We ran r2SCAN on TiCu2Na2Te4 (C2/m, #12) (remark: without LO-TO splitting) and found that its highest Γ-point phonon frequency is 228 cm⁻¹.

We ran PET-OMat-S (machine-learned potential) on AgPt3Mo4 (Cmm2, #35) (remark: without LO-TO splitting) and found that its highest Γ-point phonon frequency is 221 cm⁻¹.

When V2Ca2O7 (P-1, #2) (+1.5% uniaxial strain along [010]) is calculated with r2SCAN (remark: without LO-TO splitting), the highest Γ-point phonon frequency is 936 cm⁻¹.

When MgLaAsO (P4/nmm, #129) is calculated with HSE06 (remark: without LO-TO splitting), the highest Γ-point phonon frequency is 428 cm⁻¹.

We ran r2SCAN on MgBe5S4Te2 (P3m1, #156) (remark: without LO-TO splitting) and found that its highest Γ-point phonon frequency is 625 cm⁻¹.

We ran r2SCAN on Ga3NPAs (Imm2) (on the lattice of Al3NPAs) (remark: without LO-TO splitting) and found that its highest Γ-point phonon frequency is 484 cm⁻¹.

We ran r2SCAN on MgZn4Se5 (I-4) (remark: without LO-TO splitting) and found that its highest Γ-point phonon frequency is 290 cm⁻¹.

We ran HSE06 on ZnCu2GeS3Te (Cm, #8) (remark: without LO-TO splitting) and found that its highest Γ-point phonon frequency is 369 cm⁻¹.

When Rb2TeBr4I2 (C2/m, #12) is calculated with PBEsol (remark: without LO-TO splitting), the highest Γ-point phonon frequency is 189 cm⁻¹.

When Al2MgSe4 (R-3m, #166) is calculated with LDA (remark: without LO-TO splitting), the highest Γ-point phonon frequency is 477 cm⁻¹.

We ran r²SCAN+D3(BJ) on ordered AlSI0.5Br0.5 (Cm, #8) (+1.2% shear strain between [010] and [100]) (remark: without LO-TO splitting) and found that its highest Γ-point phonon frequency is 493 cm⁻¹.

We ran r²SCAN+D3(BJ) on ordered HfSe1.5Te0.5 (Cm, #8) (at 8 GPa) (remark: without LO-TO splitting) and found that its highest Γ-point phonon frequency is 234 cm⁻¹.